{"formula": "B2 RhSc", "sg": "No. 221", "xc": "r2SCAN", "shear modulus [GPa]": 65, "Young's modulus [GPa]": 171}
{"formula": "Li2MnNi4Ga3", "sg": "R3m", "xc": "r2SCAN", "shear modulus [GPa]": 63, "Young's modulus [GPa]": 161}